Computed values

formula	symmetry	method	ΔH$_{f}$ [eV per atom]
Ir$_{4}$EuSm	F$\bar{4}$3m, no. 216	r2SCAN meta-GGA	-0.7
layered perovskite strontium pyroniobate	Cmc2$_{1}$, no. 36	r2SCAN meta-GGA	-3.2
AlOs$_{5}$Hf$_{4}$	P4/mmm, no. 123	r2SCAN meta-GGA	-0.7
FeMn$_{3}$Ge$_{2}$	Amm2, no. 38	r2SCAN meta-GGA	-0.1